First-principles data

crystal & symmetry & case & functional & result \\
\hline
TiTaIr$_{2}$ intermetallic & P4/mmm & neutral point defect V$_\text{Ti}$, cell size N$_{atoms}$ = 32 & r2SCAN & near-Fermi-level density of states (DOS, window half-width ≈ 0.4 eV) 0.519 states/eV per atom \\
zirconium oxide (Zr$_{3}$O) & R$\bar{3}$c & point defect H$_\text{O}$, 1-in-8 replacement & r2SCAN & energy of substitution 5.55 eV \\